{"compound": "a-In–Ga–Zn–O with cation ratio In:Ga:Zn = 4:2:3", "system": "Ga atom (bonded to 4 O; 3.69 Å from the defect) at an O vacancy (charge 0; the missing O was bonded to 2 In and 2 Zn; nearest metals Zn at 1.8 Å, In at 1.9 Å, Zn at 2.1 Å, In at 2.4 Å and Ga at 3.4 Å)", "method": "HSE06 on r2SCAN geometries", "remark": "such values missed their lab check; a learned potential made the glass", "⁷¹Ga quadrupole coupling constant (C_Q) [MHz]": -9.7}
{"compound": "fluorinated rutile SnO2(110), with 9.3 F per nm²", "system": "top Sn atom (originally bonded to 5 O and 1 F) carrying 2 acnac (the surface has 2 F fewer; acnac = 4-iminopent-2-en-2-olate), 1.29 nm² cell", "method": "r2SCAN+rVV10", "remark": "a state may be metastable; crowded by its periodic images; sensitive to the slab's thickness", "Bader charge on Sn [e]": 2.50, "total ligand charge from Bader analysis [e]": -0.86, "Sn atom outward displacement [angstrom]": 1.77, "shortest bond length between the Sn atom and the surface [angstrom]": 2.06, "remaining surface coordination of the Sn atom, ligands excluded": 3}
{"compound": "the gas-phase protolysis Pt(OH)F5 + H2O → Pt(OH)2F4 + HF", "method": "transition-state theory with Eckart tunneling on CCSD(T)//ωB97X-D3(BJ)", "remark": "the same calculation in ωB97M-V missed its lab check on rates; strong spin-orbit coupling is left out; its basis overbinds saddles with such heavy atoms, so the barrier is probably too low", "base-10 logarithm of the limiting high-pressure rate constant k_∞ in cm³ molecule⁻¹ s⁻¹ at 100 °C": -16.3, "base-10 logarithm of the limiting high-pressure rate constant k_∞ in cm³ molecule⁻¹ s⁻¹ at 200 °C": -15.5, "base-10 logarithm of the limiting high-pressure rate constant k_∞ in cm³ molecule⁻¹ s⁻¹ at 300 °C": -14.9, "base-10 logarithm of the limiting high-pressure rate constant k_∞ in cm³ molecule⁻¹ s⁻¹ at 400 °C": -14.5}
{"compound": "2H-aluminium nitride", "system": "interstitial O atom (O_i), net spin 1 μB at charge -1 and 0 μB at charge -2, in a metastable form at charge -1", "method": "DD-r2SCAN", "remark": "one charge is never the lowest (negative U); other motions may carry the capture; such barriers missed their lab check, and real ones can be far lower", "Marcus-theory energy barrier to hole capture, initial charge -2 [eV]": 0.40}
{"compound": "a-In–Ga–Zn–O with cation ratio In:Ga:Zn = 5:1:6", "system": "O atom (bonded to 1 Ga and 2 Zn; 3.44 Å from the defect) at interstitial H (charge -1; as a hydroxyl; nearest metals Zn at 2.4 Å, Zn at 2.4 Å, In at 2.6 Å, In at 2.7 Å and Ga at 3.1 Å)", "method": "LAK on r2SCAN geometries", "remark": "such values missed their lab check; a learned potential made the glass; it may ionize in a larger cell; metals trap two of the electrons, and in HSE06 such forms are almost never as stable as charge +1", "NQCC C_Q for ¹⁷O [MHz]": 3.09}
{"compound": "H2SO5 oxidation of the Si–H bond in Si(OSiH3)3-H in water (cluster model of native oxide on Si)", "system": "3 further explicit waters, etchant at 1 mol/L, its parts already together, multistep oxidation", "method": "ωB97M-V/C-PCM//B3LYP-D4", "remark": "this method missed its lab check", "free energy of the pre-reaction complex with respect to the isolated reactants at 25 °C [kJ mol⁻¹]": 40.9, "free energy ΔG of the reaction intermediate referenced to infinitely separated reactants (adduct, 25 °C) [kJ mol⁻¹]": 89.6, "relative Gibbs free energy of transition state 2 vs. separated reactants, H–O bond forming, Si–H and O–O bonds breaking and 2 H transfers, at 25 °C [kJ mol⁻¹]": 135.1, "G(product complex) − G(separated reactants) at 25 °C [kJ mol⁻¹]": -434.4}
{"compound": "SiH2I adsorbed on Ru/Si-terminated CsCl-type RuSi(110) precovered with 5.1 I per nm²", "system": "0.97 nm² cell", "method": "rev-vdW-DF2", "remark": "this method missed its lab check on clean surfaces", "formation energy taking SiH4(g), HI(g) and H2(g) as reference states [eV]": -1.41, "ΔΔE_ads vs. clean surface (positive = weaker binding) [eV]": 0.89}
{"compound": "alpha-aluminum(III) oxide", "system": "Y-H pair (Y_Al–H_i), charge 0, spin 1/2, about C1 symmetry, nucleus: H with 2 Al at 1.91 to 2.00 Å and 6 O at 2.00 to 2.11 Å, part of the defect and with the most spin", "method": "HSE06", "remark": "this charge is never the stable one", "smallest-magnitude principal value of the ¹H hyperfine tensor [MHz]": 1403, "¹H A-tensor principal component of second-largest magnitude [MHz]": 1407, "largest-magnitude eigenvalue of A(¹H) [MHz]": 1428}
{"compound": "HF attack in water on the Si-O bond of SiF-O at a corner of the otherwise H-terminated prism Si6O9, on its inter-triangle edge (cluster model of SiO2)", "system": "3 further explicit waters, etchant at 1 mol/L, associative path", "method": "ωB97M-V/C-PCM//B3LYP-D4", "remark": "this method missed its lab check", "ΔG(isolated reactants → Si–O cleavage TS4) at 25 °C [kJ mol⁻¹]": 47.1, "G(product complex) − G(separated reactants) at 25 °C [kJ mol⁻¹]": 28.7}
{"compound": "substrate-free ZrO2 film 5 cation layers thick, cut parallel to the (101) plane of the tetragonal P42/nmc crystal", "system": "indexed on a 3.6 × 3.6 × 5.2 Å cell, with 1 × (3 O replaced by 2 N) on each face per 45 Å² cell", "method": "r2SCAN+rVV10", "remark": "not checked against measurements; it may have no barrier to the lower form; only metastable", "E − E_min (E_min: lowest energy found for this film) [meV per cation]": 3}
{"compound": "hexagonal lanthanum sesquioxide", "system": "Al-Al pair (Al_La–Al_La), charge +1, spin 1/2, about C1 symmetry, nucleus: O with 1 Al at 1.77 Å and 3 La at 2.53 to 2.66 Å, 3.04 Å from the atom with the most spin, mean of 2 alike", "method": "PBEsol on HSE06 geometries", "isotropic part of the ¹⁷O hyperfine tensor [MHz]": -2.27, "¹⁷O dipolar hyperfine coupling T (A∥ = a_iso + 2T) [MHz]": -8.11, "¹⁷O quadrupolar coupling constant C_Q [MHz]": -0.99, "spin-up minus spin-down electron count in the atom's Voronoi cell [electrons]": 0.052}
{"compound": "rutile titanium(IV) oxide", "system": "Cr-on-Ti substitution (Cr_Ti), charge +1, spin 1/2, about C1 symmetry, nucleus: Cr with 6 O at 1.62 to 2.25 Å, part of the defect and with the most spin", "method": "HSE06", "spin-up minus spin-down electron count in the atom's Voronoi cell [electrons]": 1.152, "local s-channel spin population (PAW-sphere projection) [electrons]": 0.009, "atomic p spin population ρ_p (PAW sphere) [electrons]": 0.012, "d-orbital spin population in the atom's PAW sphere [electrons]": 1.145}
{"compound": "alpha-tin(II) oxide", "space_group": "P4/nmm", "system": "Si-on-Sn substitution (Si_Sn), with the pure elements as reservoirs", "method": "HSE06", "remark": "an unsure finite-size correction; not checked against measurements", "E_form (E_F at midgap) [eV]": -0.22}
{"compound": "Ga-Zn-O in the amorphous phase (Ga:Zn at. ratio 2:1)", "system": "Zn atom (bonded to 4 O; 3.98 Å from the defect) at an O vacancy (charge +2; the missing O was bonded to 3 Ga; nearest metals Ga at 1.9 Å, Ga at 1.9 Å, Ga at 2.1 Å, Ga at 3.2 Å and Zn at 3.5 Å)", "method": "r²SCAN", "remark": "such values missed their lab check; a learned potential made the glass; includes a lasting rearrangement of the glass", "⁶⁷Zn quadrupole coupling C_Q (eQV_zz/h) [MHz]": -12.5, "electric field gradient asymmetry parameter": 0.33}
{"compound": "bond-breaking step IrCl(CO)3* → Ir(CO)3* + chlorine adatom on iridium (111) with a preadsorbed C2H5 density of 3.9 nm⁻²", "system": "1.03 nm² cell", "method": "r2SCAN+rVV10//rev-vdW-DF2", "remark": "the same calculation in rev-vdW-DF2 missed its lab check on clean surfaces' barriers; the layer rearranges into a higher form than its reference, and a lower one may exist; an adsorbed state may be short-lived; it may split as it lands; the saddle has no imaginary mode on a rigid slab", "intrinsic activation energy of the surface step, from the adsorbed reactant [eV]": 0.38}
{"compound": "4H-carborundum", "space_group": "P63mc", "system": "Mg-F pair (Mg_Si–F_i), 4H polytype, charge 0, Cs symmetry, local vibrational mode: the 2nd highest of 6, mainly a stretch of C-F", "method": "PBEsol at r2SCAN's lattice", "remark": "may lie within the host's longitudinal optical band", "harmonic frequency [cm^-1]": 969}
{"compound": "In-Zn-O in the amorphous phase (In:Zn at. ratio 1:3)", "system": "O atom (bonded to 2 In and 2 Zn; 3.21 Å from the defect) at an O vacancy holding one H (charge -1; as H on metal; the missing O was bonded to 1 In and 3 Zn; nearest metals Zn at 1.9 Å, Zn at 2.1 Å, Zn at 2.1 Å, In at 2.2 Å and Zn at 3.1 Å)", "method": "HSE06 on r2SCAN geometries", "remark": "such values missed their lab check; a learned potential made the glass; it may ionize in a larger cell; metals trap two of the electrons, and in HSE06 such forms are almost never as stable as charge +1", "NQCC C_Q for ¹⁷O [MHz]": 3.37}
{"compound": "In-Ga-O in the amorphous phase (In:Ga at. ratio 2:1)", "system": "O atom (bonded to 1 In and 2 Ga; 1.82 Å from the defect) at interstitial H (charge +1; as a hydroxyl; nearest metals Ga at 2.4 Å, In at 2.6 Å, Ga at 2.8 Å, Ga at 2.9 Å and In at 3.0 Å)", "method": "LAK on r2SCAN geometries", "remark": "such values missed their lab check; a learned potential made the glass", "NQCC C_Q for ¹⁷O [MHz]": 4.84}
{"compound": "amorphous In-Ga-Zn oxide (In:Ga:Zn = 5:1:3)", "system": "O atom (bonded to 2 In and 1 Ga; 3.79 Å from the defect) at an O vacancy with one H 3.7 Å away (charge +1; as H on metal; the missing O was bonded to 3 In and 1 Zn; the metals nearest to the vacant site are Zn at 1.6 Å, In at 2.1 Å, In at 2.6 Å, Zn at 3.0 Å and In at 3.0 Å)", "method": "LAK on r2SCAN geometries", "remark": "such values missed their lab check; a learned potential made the glass", "NQCC C_Q for ¹⁷O [MHz]": 3.39}
{"compound": "In-Zn-O in the amorphous phase (In:Zn at. ratio 1:5)", "system": "Zn atom (bonded to 4 O; 2.35 Å from the defect) at an O vacancy holding one H (charge -1; as H on metal; the missing O was bonded to 1 In and 3 Zn; nearest metals Zn at 1.9 Å, Zn at 2.0 Å, Zn at 2.1 Å, In at 2.6 Å and Zn at 3.1 Å)", "method": "r²SCAN", "remark": "such values missed their lab check; a learned potential made the glass; metals trap two of the electrons, and in HSE06 such forms are almost never as stable as charge +1", "⁶⁷Zn quadrupole coupling C_Q (eQV_zz/h) [MHz]": 29.6, "electric field gradient asymmetry parameter": 0.60}
{"compound": "rebonded SB step model of otherwise clean Si(001)-(2 × 1)", "system": "reaction CH3* + H* → CH4(g) (recombinative desorption) at the two atoms of the upper terrace's last dimer (Si-CH3 and Si-H), 4.73 nm² cell", "method": "transition-state theory on rev-vdW-DF2//r2SCAN+rVV10", "remark": "r2SCAN+rVV10 missed its lab check on barriers; the steps were kept buckled, though a level form with spins is lower in some methods", "log₁₀ of the first-order rate constant for barrier crossing at 400 °C, in s⁻¹": -6.0, "log₁₀ of the first-order rate constant for barrier crossing at 600 °C, in s⁻¹": -1.5, "log₁₀ of the first-order rate constant for barrier crossing at 800 °C, in s⁻¹": 1.3, "log₁₀ of the first-order rate constant for barrier crossing at 1000 °C, in s⁻¹": 3.3}
{"compound": "F-covered NiAl(110) at a coverage of 17.3 F atoms/nm², starting from the clean surface", "system": "0.92 nm² cell", "method": "RPBE//r2SCAN+rVV10", "remark": "a rebuilt layer, which a real surface needn't reach; r2SCAN+rVV10 missed its lab check on level shifts", "Δφ vs. the unmodified surface [eV]": 0.84}
{"compound": "bare (100)-oriented germanium surface with asymmetric dimers in a primitive (2×2) pattern", "system": "C atom (bonded to H and 2 C, and to Ge of the surface; one of 2 alike) of intact adsorbed Ru(EtCp)2, coverage 0.78 per nm²", "method": "r2SCAN ΔSCF on r2SCAN+rVV10 geometries", "remark": "its lab check passed, but had no case like this; partly dissociated, with a bond stretched by over 18%", "BE(C 1s) relative to E_vac of the surface prior to adsorption (single-line experimental calibration) [eV]": 289.15}
{"compound": "hydroxylated monoclinic HfO2(001) surface (7.6 bridging OH/nm²)", "system": "C atom (in C5HF6O2; bonded to H and 2 C) of reacted hexafluoroacetylacetone (enol) (split into C5HF6O2 (on Hf) and H (on O)), coverage 0.95 per nm²", "method": "PBEsol ΔSCF on r2SCAN+rVV10 geometries", "remark": "its lab check passed, but had no case like this; other products may be lower", "BE(C 1s) relative to E_vac of the surface prior to adsorption (single-line experimental calibration) [eV]": 289.82}